Relaxed structures from a DFT study of the gas-phase protolysis RuCl2(CO)3 + HCOOH → Ru(HCOO)Cl(CO)3 + HCl

They can include metastable forms and fragments. Learned potentials proposed many of the starting structures.

A free molecule (4 C, 1 Cl, 1 H, 5 O and 1 Ru atoms, singlet), relaxed in ωB97X-D3(BJ):
12
pbc="F F F"
Ru 0.046 -0.024 -0.273
C -1.734 -0.439 0.328
O -2.783 -0.683 0.685
C -0.525 1.034 -1.745
O -0.832 1.699 -2.61
C 0.198 -1.554 -1.391
O 0.336 -2.474 -2.039
Cl 2.248 0.506 -0.887
O 0.834 -0.691 1.586
C 0.779 0.495 2.023
H 1.18 0.743 3.022
O 0.253 1.39 1.301

The reactants' complex (4 C, 2 Cl, 2 H, 5 O and 1 Ru atoms, singlet), relaxed in ωB97X-D3(BJ):
14
pbc="F F F"
Ru 0.63 -0.231 -0.07
C 2.344 -0.745 0.525
O 3.357 -1.054 0.927
C 1.297 1.072 -1.317
O 1.688 1.855 -2.038
C 0.511 -1.669 -1.328
O 0.427 -2.536 -2.052
Cl 0.663 1.501 1.587
Cl -0.297 -1.729 1.504
O -1.394 0.268 -0.607
C -2.325 0.604 0.13
H -3.356 0.589 -0.263
O -2.251 1.005 1.354
H -1.293 1.071 1.649
